## amorphous InGaZnO4 of low density (4.75 g/cm³), O atom (bonded to 1 In, 1 Ga and 1 Zn; 2.89 Å from the defect) at interstitial H (charge +1; as a hydroxyl; nearest metals Zn at 2.4 Å, Ga at 2.5 Å, Ga at 2.6 Å, In at 2.8 Å and In at 3.0 Å)
LAK on r2SCAN geometries results
remark: such values missed their lab check; a learned potential made the glass; includes a lasting rearrangement of the glass
C_Q (e²qQ/h) of ¹⁷O: 5.34 MHz

## Pt(111) with 3.7×10¹⁴ O/cm² on its terrace, etch step *PtO + *O → PtO2(g) (the Pt is an adatom, and takes O from the terrace), 1.07 nm^2 surface supercell
rev-vdW-DF2//r2SCAN+rVV10 results
remark: not checked against measurements; a structure isn't fully relaxed
reaction energy to the adsorbed product in its most stable configuration found: -0.87 eV

## Ta(NMe2)5 adsorbed on α-cristobalite SiO2(101) with 4.9 Si-CH3 per nm², coverage 0.61 per nm², intact
ωB97M-V//r2SCAN+rVV10 results
remark: not checked against measurements
adsorption energy, defined as E(adsorbate/surface) − E(surface) − E(free adsorbate): -0.72 eV

## m-zirconium oxide, substitutional Zn on the Zr site (Zn_Zr), 1×10²⁰ cm⁻³ of defects in the -2 charge state, neglecting phonon-carrier scattering
HSE06 (partly with r2SCAN force constants) + T-matrix and Boltzmann transport results
remark: the same calculation in r2SCAN missed its lab check on dopants that give free carriers; the defect's scattering is probably a little low; the host's anharmonic force constants fit less well than usual
average rate of phonon scattering by defects at 1.5 THz: 5.6 ns⁻¹
average rate of phonon scattering by defects at 2 THz: 23 ns⁻¹
average rate of phonon scattering by defects at 3 THz: 150 ns⁻¹
average rate of phonon scattering by defects at 4 THz: 130 ns⁻¹
average rate of phonon scattering by defects at 6 THz: 120 ns⁻¹
average rate of phonon scattering by defects at 8 THz: 130 ns⁻¹

## bare molybdenum(110), reaction InCp → In* + C5H5* (InCp = (cyclopentadienyl)indium), simulation cell cross-section 1.12 nm²
RPBE//r2SCAN+rVV10 results
remark: not checked against measurements
reaction energy with the products still adsorbed, referenced to the separated reactants: -1.93 eV

## SiH2(NMe2)2 adsorbed on hydroxylated α-Al2O3(0001), with 15.3 bridging OH per nm², associative (non-dissociative) adsorption at 0.73 nm⁻²
HSE06-D3//r2SCAN+rVV10 results
remark: not checked against measurements
adsorption energy, defined as E(adsorbate/surface) − E(surface) − E(free adsorbate): -0.75 eV

## the reaction SiH2SiH2* → 2 SiH2* on Si-terminated C49-TiSi2(021) (axes a < c < b)
r2SCAN+rVV10//rev-vdW-DF2 results
remark: the same calculation in rev-vdW-DF2 missed its lab check; the saddle has no imaginary mode on a rigid slab; an earlier saddle may be higher
barrier height from the adsorbed reactant to the transition state: 0.87 eV

## Ru (space group P63/mmc), cleavage through a sheet of Cu on Ru sites in the (0001) plane, 3.95 Cu per nm² or 1 per 4 primitive cells of the plane, neutral cell, cut between atomic planes 2.13 Å apart
r²SCAN results
traction at a rigid opening displacement of 0.25 Å: 29.4 GPa
traction at a rigid opening displacement of 0.45 Å: 35.1 GPa
traction at a rigid opening displacement of 0.52 Å: 35.3 GPa
traction at a rigid opening displacement of 0.65 Å: 34.6 GPa
traction at a rigid opening displacement of 0.9 Å: 30.3 GPa
traction at a rigid opening displacement of 1.4 Å: 18.8 GPa

## polar o-ZrO₂ co-doped on the cation sublattice with Ga (3.12%) and Ta (3.12%), 0 GPa, Zr₃₀GaTaO₆₄ quasirandom supercell, single configuration
r²SCAN results
remark: not checked against measurements
K_VRH: 194 GPa
modulus of rigidity (Hill average): 101 GPa

## otherwise hydrogen-terminated Si(110) surface, band of the wag of SiH2 bonded to Ge and Si (one mode per cell) at the reacting site after the step Si2H6(g) → Si2H5* + H* (at two bonded surface atoms (bare Ge and bare Ge)), supercell cross-section 1.3 nm²
rev-vdW-DF2 results
remark: the product may have lower forms
harmonic wavenumber: 698 cm⁻¹

## adsorbate-free TiN(100), ordered monolayer of the alkyne C14H26 (R-C≡CH → RCC* + ½ H2, R = dodecyl), surface density 3.74 molecules per nm², 1 in each cell
rev-vdW-DF2 results
number of gauche defects in the tails: 0 per cell
average number of bonds formed with the substrate: 1 per molecule
C_ads–Ti_surf bond distance: 2.07 angstrom

## clean m-HfO₂(-111), F atom (bonded to Hf of the surface; accepting an H bond from O) of reacted HF (split into F (on Hf) and H (on O)), surface coverage 0.76 nm⁻²
r2SCAN on r2SCAN+rVV10 geometries results
remark: other products may be lower
ground-state q_Bader(F): -0.74 e
Bader charge of F with the core hole (hole charge included): 0.01 e
adsorbate's uptake of Bader electrons in response to core ionisation (overstates the charge transfer): 0.24

## pseudomorphic cobalt on rhodium (100), 2-monolayer film
r2SCAN+rVV10 results
electron work function: 4.20 eV
closest film–substrate contact to Rh, first film layer: 2.58 angstrom
Bader partial charge per atom in the first layer: 0.14 e
top-layer spin magnetic moment per atom (Hirshfeld, absolute value): 2.03 μB
d-band center of the top layer relative to the Fermi level: -1.64 eV

## gas-phase ion-pair formation e⁻ + TiF4(PMe3) → TiF3(PMe3)⁺ + F⁻ + e⁻
r2SCAN-D4//ωB97X-D3(BJ) results
remark: not checked against measurements
reaction threshold energy from thermochemistry at 0 K: 8.58 eV

## Li₂Pt (space group P6/mmm)
r²SCAN results
remark: not checked against measurements; the lattice has imaginary phonons at 295 K in one or more functionals
Li-s fraction of the projected DOS at the Fermi energy: 46 %
Li p-orbital share of the PDOS at EF: 5 %
Pt-s fraction of the projected DOS at the Fermi energy: 10 %
Pt p-orbital share of the PDOS at EF: 6 %
Pt d-orbital share of the PDOS at EF: 33 %

## wurtzite CoO(0001) with 5.7 bridging OH per nm² (a model of native cobalt oxide), reaction O-H* + Hf(NMe2)4 → O-Hf(NMe2)3* + HNMe2 (Hf(NMe2)4 = tetrakis(dimethylamido)hafnium) at a full inhibitor layer of aniline (bound by aniline + OH* → C6H6N* + H2O; 3.6 per nm²), simulation cell cross-section 1.40 nm²
r2SCAN+rVV10 results
TS bond length of the reacting H–N pair: 2.23 angstrom
TS bond length of the reacting Hf–O pair: 2.59 angstrom
TS O–H distance (reacting, shortest of 3): 0.97 angstrom
longest reacting O–H distance at the TS (of 3): 3.05 angstrom
TS bond length of the reacting Hf–N pair: 2.09 angstrom

## reaction cyclo[C(CF3)CHC(CF3)OSiHO]* → SiHOC(CF3)(CHC(CF3)(O))* on Rh(111)
optB88-vdW//rev-vdW-DF2 results
remark: the same calculation in rev-vdW-DF2 missed its lab check
barrier height from the adsorbed reactant to the transition state: 0.57 eV

## amorphous Si2N2O with 1.7 NH2, 3.4 OH and 3.4 NH per nm², etch step (*NH)2(*O)SiF + HF(g) → (*NH)(*O)SiF2 + *NH2 (HF breaking the Si-N back bond), at the Si that starts bonded to F at 1.59, O at 1.64, N at 1.69 and N at 1.71 Å, whose 1.71 Å bond breaks, 1.18 nm² cell
HSE06-D3(BJ)//r2SCAN+rVV10 results
remark: its edge-sharing tetrahedra may be unusually reactive; one patch of a glass that a learned potential made; one site of one small amorphous model; the surface is metastable, as it has a lower form
theoretical band gap of the thin slab with adsorbed products, including surface states: 5.18 eV

## Ni (space group Fm-3m), solute Ag on the (111) surface, unreconstructed, with the B step (close-packed, with a triangular microfacet), on the vicinal (332) surface with terraces 11.3 Å wide, one Ag per 7.3 Å of step, with Ag as an adatom on the terrace, in an fcc hollow
PBEsol results
remark: converged only to about 0.04 eV
work function change relative to the clean surface: -0.56 eV

## C49 hafnium disilicide, (110) single crystal, in-plane transport perpendicular to [001], fully diffuse surface scattering (p = 0)
r2SCAN + a Boltzmann size-effect model results
remark: not checked against measurements; its bulk resistivity comes from a calculation that missed its lab check
electrical resistivity at T = 295 K for a square cross-section interconnect line with 5 nm width: 125 μΩ-cm
electrical resistivity at T = 295 K for a square cross-section interconnect line with 10 nm width: 80.3 μΩ-cm
electrical resistivity at T = 295 K for a square cross-section interconnect line with 20 nm width: 57.1 μΩ-cm

## 4H-SiC (space group P63mc), P on Si's site next to interstitial O, 4H polytype, charge 0, spin 1/2, on the hexagonal site of Si, about Cs symmetry, nucleus: P with 1 O at 1.59 Å and 3 C at 1.81 to 1.83 Å, part of the defect and with the most spin
DD-PBE0 on HSE06 geometries results
remark: this charge is never the stable one
∫(ρ↑ − ρ↓) dV over the atom's Voronoi cell: 0.292 electrons

## electron-induced dipolar dissociation (DD) of an isolated Nb(OH) molecule into Nb⁺ and [OH]⁻
CCSD(T)//ωB97X-D3(BJ) results
remark: not checked against measurements; an atom's spin-orbit lowering may be too small
reaction threshold energy from thermochemistry at 0 K: 9.77 eV

## crystalline germanium (Fd-3m) with 3.4×10²⁰ cm⁻³ of silicon impurities occupying 0.781% of the lattice sites, periodic dopants in charge state q = 0, undoped lattice parameters from r2SCAN, w/o SOC, CB edge taken as Ec(L)
TASK on r2SCAN geometries results
remark: not checked against measurements
impurity potential seen by electrons 0.02 eV from EC at a crystal momentum transfer of 0.96 Å⁻¹ (rms matrix element × V_cell): 20 eV Å³

## amorphous In₂O₃, O atom (bonded to 4 In at 2.10 to 2.30 Å), undefected host, quenched structure no. 4
LAK on r2SCAN geometries results
remark: such values missed their lab check; a learned potential made the glass
C_Q (e²qQ/h) of ¹⁷O: 2.02 MHz